DFT results

formula; space group; system; theory; density of states within about 0.4 eV of the Fermi energy [states/eV per atom]
Al4CaIrSi2; P4/mmm, #123; strontium dopant on a calcium site (Sr_{Ca}), 1 in 4; rMS-RPBEl; 0.211